[rev-vdW-DF2] BH3 adsorbed on (CH3)3CN-precovered Mo(321) with 3.0 (CH3)3CN per nm², simulation cell of 1.67 nm² in the surface plane (remark: the layer rearranges into a lower form than its reference; the search may have missed a lower arrangement of the layer): shortest B-Mo distance (adsorbate B, surface Mo) = 2.35 Å, shortest H-Mo distance (adsorbate H, surface Mo) = 1.89 Å, maximum B-H bond length within the adsorbate = 1.43 Å